Computed values

Crystal; Space group; Case; Method; a [Å]; b-axis length [Å]; c lattice constant [Å]; Average distance from the impurity site to the 9 nearest atoms [Å]; per-atom volume change ΔV/V0 [%]
Sc6Ru5Sn; C2/m; W substituting for Sc (9-fold site), 1 in 12; r2SCAN meta-GGA; 8.023; 13.61; 4.534; 2.742; -0.773